Computed values

With r²SCAN+rVV10, we obtain for the Ir(001)/P4mm-PbZr₀.₅Ti₀.₅O₃(001)/Ir(001) junction in short circuit (16 cation planes thick, ending in (Zr,Ti)O2 below and PbO above, ordered alloy, fcc Ir strained to fit the film, abrupt single-domain model, polarized away from the top interface) (remark: the same calculation in HSE06 missed its lab check; a band edge is near the Fermi level in r2SCAN+rVV10, so carriers may spill into the film) an electron Schottky barrier height with polarization pointing away from the interface of 1.48 eV, a Schottky barrier for electrons ΦBn (P toward the contact) of 0.25 eV, a hole Schottky barrier height with polarization pointing away from the interface of 1.33 eV and a φBp at the interface where P points from the film into the electrode of 2.57 eV. Calculations on the Cu(001)/P4mm-PbTiO₃(001)/Cu(001) junction in short circuit (16-cation-plane film, TiO₂-terminated at the bottom and PbO-terminated at the top, Cu (fcc) strained to the film in-plane lattice, sharp interfaces, single domain, polarization up, toward the top electrode) with r²SCAN+rVV10 (remark: the same calculation in HSE06 missed its lab check; the electrode is strained by up to 8.7%; a band edge is near the Fermi level in r2SCAN+rVV10, so carriers may spill into the film) yield an electron Schottky barrier height with polarization pointing away from the interface of 1.00 eV, a Schottky barrier for electrons ΦBn (P toward the contact) of 0.25 eV, a hole Schottky barrier height with polarization pointing away from the interface of 1.02 eV and a φBp at the interface where P points from the film into the electrode of 1.77 eV. Calculations on an MFM capacitor at V = 0 (film: Pca21 ZrO₂ (001), both electrodes: Mo (110)) (8 cation planes thick, bcc Mo strained to fit the film, abrupt single-domain model, polarization counted from cubic fluorite, with 1 O added for each outermost cation at its top interface, polarized away from the top interface) with RPBE on r²SCAN+rVV10 geometries (remark: the same calculation in HSE06 missed its lab check) yield an electron Schottky barrier height with polarization pointing away from the interface of 1.45 eV, a Schottky barrier for electrons ΦBn (P toward the contact) of 1.21 eV, a hole Schottky barrier height with polarization pointing away from the interface of 2.49 eV and a φBp at the interface where P points from the film into the electrode of 2.73 eV. Calculations on a metal–ferroelectric–metal stack (P4mm PbZr₀.₅Ti₀.₅O₃ (001) film, TiC (001) electrodes, short-circuited) (17 cation planes thick, ending in PbO, ordered alloy, rock-salt TiC strained to fit the film, abrupt single-domain model) with r²SCAN+rVV10 (remark: the same calculation in HSE06 missed its lab check; the electrode is strained by up to 7.7%; a band edge is near the Fermi level in r2SCAN+rVV10, so carriers may spill into the film) yield an electron Schottky barrier height with polarization pointing away from the interface of 1.47 eV, a Schottky barrier for electrons ΦBn (P toward the contact) of 0.06 eV, a hole Schottky barrier height with polarization pointing away from the interface of 1.36 eV and a φBp at the interface where P points from the film into the electrode of 2.77 eV.